Simulation summary

[r²SCAN] amorphous InGaZnO_x (In/Ga/Zn molar ratio 2/1/3), O atom (bonded to 3 In and 1 Zn; 2.89 Å from the defect) at an O vacancy (charge +2; the missing O was bonded to 1 In, 1 Ga and 2 Zn; nearest metals Zn at 1.8 Å, In at 2.1 Å, Zn at 2.5 Å, Ga at 2.7 Å and Zn at 3.1 Å) (remark: such values missed their lab check; a learned potential made the glass; includes a lasting rearrangement of the glass): C_Q(¹⁷O) = -2.24 MHz, quadrupole asymmetry parameter η = 0.26
[LAK on r2SCAN geometries] amorphous InGaZnO_x (In/Ga/Zn molar ratio 2/1/2), O atom (bonded to 2 In, 1 Ga and 1 Zn at 1.95 to 2.26 Å), quenched, defect-free, sample ID 3 (remark: such values missed their lab check; a learned potential made the glass): C_Q(¹⁷O) = 2.32 MHz
[LAK on r2SCAN geometries] amorphous InGaZnO_x (In/Ga/Zn molar ratio 3/1/2), O atom (bonded to 2 In and 2 Ga; 3.38 Å from the defect) at an O vacancy (charge 0; the missing O was bonded to 1 In, 1 Ga and 2 Zn; nearest metals In at 1.4 Å, Zn at 1.8 Å, Zn at 2.6 Å, Ga at 3.0 Å and Ga at 3.6 Å) (remark: such values missed their lab check; a learned potential made the glass): C_Q(¹⁷O) = -3.76 MHz
[HSE06 on r2SCAN geometries] low-density non-crystalline InGaZnO4 (mass density 5.24 g/cm³), O atom (bonded to 2 Ga and 1 Zn; 2.83 Å from the defect) at an O vacancy holding one H (charge -1; as H on metal; the missing O was bonded to 2 Ga and 1 Zn; nearest metals Ga at 1.8 Å, Ga at 1.9 Å, Zn at 2.4 Å, Zn at 3.1 Å and Zn at 3.3 Å) (remark: such values missed their lab check; a learned potential made the glass; metals trap two of the electrons, and in HSE06 such forms are almost never as stable as charge +1): C_Q(¹⁷O) = 4.68 MHz
[LAK on r2SCAN geometries] amorphous InGaZnO_x (In/Ga/Zn molar ratio 1/4/1), O atom (bonded to 2 Ga and 1 Zn; 3.36 Å from the defect) at an O vacancy holding one H (charge -1; as H on metal; the missing O was bonded to 3 Ga; nearest metals Ga at 1.8 Å, Ga at 2.0 Å, Ga at 2.3 Å, In at 2.8 Å and Ga at 2.9 Å) (remark: such values missed their lab check; a learned potential made the glass; metals trap two of the electrons, and in HSE06 such forms are almost never as stable as charge +1; includes a lasting rearrangement of the glass): C_Q(¹⁷O) = 4.10 MHz
[HSE06 on r2SCAN geometries] In2O3 (amorphous), O atom (bonded to 3 In; 2.74 Å from the defect) at interstitial H (charge -1; as H on metal; nearest metals In at 1.8 Å, In at 2.2 Å, In at 2.8 Å, In at 3.4 Å and In at 3.5 Å) (remark: such values missed their lab check; a learned potential made the glass; usually not the lowest form at this charge): C_Q(¹⁷O) = 5.70 MHz
[LAK on r2SCAN geometries] amorphous Ga-Zn oxide (Ga:Zn = 5:1), O atom (bonded to 3 Ga and 1 Zn; 2.14 Å from the defect) at an O vacancy holding two H (charge 0; as two H on metals; the missing O was bonded to 3 Ga; nearest metals Ga at 1.6 Å, Ga at 2.0 Å, Ga at 2.1 Å, Ga at 3.5 Å and Ga at 3.5 Å) (remark: such values missed their lab check; a learned potential made the glass): C_Q(¹⁷O) = 2.03 MHz
[HSE06 on r2SCAN geometries] amorphous In-Ga-Zn oxide (In:Ga:Zn = 1:3:6), O atom (bonded to 1 In and 3 Zn; 3.38 Å from the defect) at interstitial H (charge +1; as a hydroxyl; nearest metals Zn at 2.4 Å, Zn at 2.5 Å, Zn at 2.7 Å, Ga at 2.9 Å and In at 2.9 Å) (remark: such values missed their lab check; a learned potential made the glass): C_Q(¹⁷O) = 3.87 MHz
[LAK on r2SCAN geometries] amorphous InZnO_x (In/Zn = 1/3), O atom (bonded to 2 In and 1 Zn at 1.93 to 2.14 Å), quenched, defect-free, sample ID 2 (remark: such values missed their lab check; a learned potential made the glass): C_Q(¹⁷O) = 4.33 MHz
[HSE06 on r2SCAN geometries] amorphous GaZnO_x (Ga/Zn = 2/1), O atom (bonded to 1 Ga and 2 Zn; 3.15 Å from the defect) at an O vacancy (charge 0; the missing O was bonded to 1 Ga and 2 Zn; nearest metals Zn at 1.3 Å, Ga at 1.8 Å, Zn at 2.8 Å, Ga at 3.0 Å and Zn at 3.1 Å) (remark: such values missed their lab check; a learned potential made the glass; includes a lasting rearrangement of the glass): C_Q(¹⁷O) = -4.49 MHz
[HSE06 on r2SCAN geometries] amorphous InGaZnO_x (In/Ga/Zn molar ratio 1/1/4), O atom (bonded to 1 In, 1 Ga and 2 Zn; 3.11 Å from the defect) at an O vacancy holding one H (charge -1; as H on metal; the missing O was bonded to 1 In, 1 Ga and 1 Zn; nearest metals Ga at 2.0 Å, In at 2.1 Å, Zn at 2.4 Å, In at 3.2 Å and Zn at 3.5 Å) (remark: such values missed their lab check; a learned potential made the glass; it may ionize in a larger cell; metals trap two of the electrons, and in HSE06 such forms are almost never as stable as charge +1): C_Q(¹⁷O) = 4.83 MHz
[HSE06 on r2SCAN geometries] amorphous InZnO_x (In/Zn = 1/1), O atom (bonded to 1 In and 3 Zn at 1.92 to 2.11 Å), quenched, defect-free, sample ID 3 (remark: such values missed their lab check; a learned potential made the glass): C_Q(¹⁷O) = 1.81 MHz
[r²SCAN] amorphous InGaZnO_x (In/Ga/Zn molar ratio 10/1/1), O atom (bonded to 4 In at 2.10 to 2.26 Å) (the higher in coupling of 2 such), quenched, defect-free, sample ID 3 (remark: such values missed their lab check; a learned potential made the glass): C_Q(¹⁷O) = 2.11 MHz, quadrupole asymmetry parameter η = 0.46
[r²SCAN] amorphous InGaZnO_x (In/Ga/Zn molar ratio 4/2/3), O atom (bonded to 4 In at 2.15 to 2.36 Å), quenched, defect-free, sample ID 5 (remark: such values missed their lab check; a learned potential made the glass): C_Q(¹⁷O) = 2.66 MHz, quadrupole asymmetry parameter η = 0.37
[LAK on r2SCAN geometries] amorphous InGaZnO_x (In/Ga/Zn molar ratio 5/1/3), O atom (bonded to 3 In; 3.06 Å from the defect) at interstitial H (charge +1; as a hydroxyl; nearest metals In at 2.5 Å, In at 2.7 Å, Zn at 2.8 Å, In at 2.9 Å and In at 3.0 Å) (remark: such values missed their lab check; a learned potential made the glass): C_Q(¹⁷O) = 4.46 MHz
[LAK on r2SCAN geometries] amorphous GaZnO_x (Ga/Zn = 1/2), O atom (bonded to 3 Ga; 2.98 Å from the defect) at interstitial H (charge -1; as H on metal; nearest metals Zn at 1.6 Å, Zn at 1.7 Å, Zn at 2.9 Å, Ga at 3.0 Å and Zn at 3.2 Å) (remark: such values missed their lab check; a learned potential made the glass; usually not the lowest form at this charge): C_Q(¹⁷O) = 5.74 MHz
[HSE06 on r2SCAN geometries] amorphous InGaZnO_x (In/Ga/Zn molar ratio 3/1/1), O atom (bonded to 2 In and 1 Ga; 3.62 Å from the defect) at an O vacancy holding one H (charge -1; as H on metal; the missing O was bonded to 2 In and 1 Zn; nearest metals In at 1.6 Å, In at 2.1 Å, In at 2.2 Å, Zn at 2.6 Å and Zn at 3.1 Å) (remark: such values missed their lab check; a learned potential made the glass; it may ionize in a larger cell; metals trap two of the electrons, and in HSE06 such forms are almost never as stable as charge +1): C_Q(¹⁷O) = 4.49 MHz
[r²SCAN] amorphous InGaZnO_x (In/Ga/Zn molar ratio 2/2/1), O atom (bonded to 3 In; 3.91 Å from the defect) at interstitial H (charge -1; as H on metal; nearest metals In at 1.9 Å, In at 2.0 Å, In at 2.2 Å, Zn at 2.9 Å and Ga at 3.2 Å) (remark: such values missed their lab check; a learned potential made the glass; usually not the lowest form at this charge): C_Q(¹⁷O) = 4.34 MHz, quadrupole asymmetry parameter η = 0.41
[LAK on r2SCAN geometries] amorphous Ga-Zn oxide (Ga:Zn = 1:5), O atom (bonded to 1 Ga and 2 Zn; 2.99 Å from the defect) at an O vacancy holding two H (charge 0; as two H on metals; the missing O was bonded to 4 Zn; nearest metals Zn at 1.7 Å, Zn at 1.8 Å, Zn at 2.8 Å, Zn at 2.9 Å and Zn at 3.7 Å) (remark: such values missed their lab check; a learned potential made the glass): C_Q(¹⁷O) = 4.55 MHz
[LAK on r2SCAN geometries] amorphous InGaZnO_x (In/Ga/Zn molar ratio 2/1/1), O atom (bonded to 3 In and 1 Ga; 2.83 Å from the defect) at an O vacancy holding two H (charge 0; as two H on metals; the missing O was bonded to 3 In and 1 Zn; nearest metals In at 2.0 Å, In at 2.2 Å, In at 2.3 Å, Zn at 3.1 Å and Ga at 3.6 Å) (remark: such values missed their lab check; a learned potential made the glass): C_Q(¹⁷O) = -1.72 MHz
[r²SCAN] amorphous InZnO_x (In/Zn = 2/1), O atom (bonded to 3 In and 1 Zn at 2.03 to 2.24 Å), quenched, defect-free, sample ID 2 (remark: such values missed their lab check; a learned potential made the glass): C_Q(¹⁷O) = -1.88 MHz, quadrupole asymmetry parameter η = 0.76
[HSE06 on r2SCAN geometries] amorphous InGaZnO_x (In/Ga/Zn molar ratio 4/1/1), O atom (bonded to 2 In and 1 Ga; 2.99 Å from the defect) at interstitial H (charge -1; as H on metal; nearest metals In at 1.8 Å, In at 2.0 Å, In at 2.9 Å, In at 3.0 Å and Ga at 3.0 Å) (remark: such values missed their lab check; a learned potential made the glass; usually not the lowest form at this charge): C_Q(¹⁷O) = 5.78 MHz
[HSE06 on r2SCAN geometries] Ga2O3 (amorphous), O atom (bonded to 3 Ga; 2.91 Å from the defect) at an O vacancy (charge +2; the missing O was bonded to 3 Ga; nearest metals Ga at 1.7 Å, Ga at 2.0 Å, Ga at 2.0 Å, Ga at 3.0 Å and Ga at 3.5 Å) (remark: such values missed their lab check; a learned potential made the glass; includes a lasting rearrangement of the glass): C_Q(¹⁷O) = 6.65 MHz
[LAK on r2SCAN geometries] amorphous InGaO_x (In/Ga = 3/1), O atom (neighbours In at 1.99 Å (which has 4 O), In at 2.05 Å (5 O), In at 2.13 Å (6 O); 2.01 Å from the defect) at an O vacancy (charge +2; the missing O was bonded to 3 In; nearest metals In at 2.2 Å, In at 2.3 Å, In at 2.3 Å, In at 3.6 Å and In at 3.6 Å) (remark: such values missed their lab check; a learned potential made the glass): C_Q(¹⁷O) = 5.21 MHz, quadrupole asymmetry parameter η = 0.41